Computed values

With PBEsol, we obtain for NaCsGeF6 (space group C2) a computed VBM–CBM gap of 6.0 eV.